Calculated properties

According to MACE-MPA-0 (machine-learned potential), LaPtAlGe [Cmcm] has a formation energy of -1.05 eV per atom.

According to PET-MAD-S 1.6 (machine-learned potential), LaGe [P63/mmc] (initial structure: NiAs type) has a formation energy of -0.62 eV per atom.